Co3Pd in C2/m (spins ferromagnetic) was studied in PBEsol, where its cell length a equals 8.369 Å, its b-axis length equals 2.563 Å, its c-axis lattice parameter equals 4.400 Å, its crystal density equals 10.16 g/cm^3, its avg. NN distance rNN equals 2.454 Å and its cell angle beta (conventional cell) equals 101.1 °.
IrPt3Ge2Si2 in Pm (+3% biaxial strain in the (001) plane, other dimensions held) was studied in PET-MAD-S 1.6 (machine-learned potential), where its E_strain equals 31.30 meV per atom and its average in-plane normal stress (+ tensile, − compressive) equals 10.03 GPa.
Within PET-OMat-S (machine-learned potential), Pb3C2Ge in P3m1 is found to have a bulk modulus of 53 GPa.
Within revTPSS, CaSnPbCl6 in P312 (+2.4% biaxial strain in the (0001) plane) is found to have a calculated band gap Eg of 2.94 eV.
Cd3BeSe4 in Cmmm was studied in PBEsol, where its crystal density equals 6.544 g/cm^3, its avg. NN distance rNN equals 2.557 Å, its cell length a equals 7.794 Å, its b-axis length equals 11.00 Å, its c-axis lattice parameter equals 3.918 Å and its average nearest-neighbor distance at the 2-coordinate Be site equals 2.250 Å.
LiAg2Cd in Fm-3m was studied in PBEsol, where its crystal density equals 8.219 g/cm^3, its avg. NN distance rNN equals 2.801 Å, its cell length a equals 6.470 Å and its average nearest-neighbor distance at the 8-coordinate Li site equals 2.801 Å.
Within r2SCAN, L12 HfAl3 in Pm-3m is found to have a mean atomic volume of 16.7 A^3/atom.
Within PBEsol, FeCo2 in C2/m (+1.5% uniaxial strain along [001]) is found to have a DOS within ~0.2 eV of EF of 0.961 states/eV per atom, a spin polarization near the Fermi level of -53.03 %, a largest atomic spin magnetic moment of 2.461 Bohr magnetons, an E_strain of 1.908 meV per atom and an axial stress under uniaxial loading (tensile positive) of 3.554 GPa.
Within PET-OMat-S (machine-learned potential), cubic ZrO2 is found to have a polycrystalline P-wave velocity of 7.835 km s⁻¹, a speed of sound (shear waves, polycrystal) of 4.136 km s⁻¹ and an elastic-constant Debye temperature TD of 615.9 K. When ZrO2 (phase not stated) is measured, the longitudinal speed of sound is 7020 m/s (ceramic, sample density 5.70 g/cm3) and the transverse speed of sound is 3660 m/s (ceramic, sample density 5.70 g/cm3).
Within PBE, C in Fd-3m (+4.5% uniaxial strain along [001]) is found to have a lowest ω_opt(Γ) (< 0 if imaginary) of 1216 cm-1, an average high-frequency dielectric constant of 5.942, a long-wavelength refractive index n∞ averaged over polarisation directions of 2.438 and a Δn (ne − no) of 0.118. Measurements on unstrained C (diamond, Fd-3m) find an electronic permittivity of 5.76 (square of refractive index) and a refractive index of 2.4173 (at 589 nm, 298 K). Measurements on unstrained C (graphite, P63/mmc) find a size of the birefringence of 0.5 (single crystal).
ordered In0.5Ga0.5As in R-3m was studied in vdW-DF-cx, where its mean atomic volume equals 21.4 A^3/atom.
PtNiSi in I-4m2 was studied in r2SCAN, where its ΔEf equals -0.62 eV/atom.